DFT results

When V_S with NH added near the interface between amorphous HfO2 and monolayer WS2 (1.5 Å into the monolayer WS2 from interface 1) is calculated with HSE06+D3(BJ) (remark: one site in one model; the passivant doesn't stay bonded at the defect; includes a wider rearrangement of the stack; this method missed its lab check), the ε(+1/0) − E_VBM (monolayer WS2) is 0.33 eV.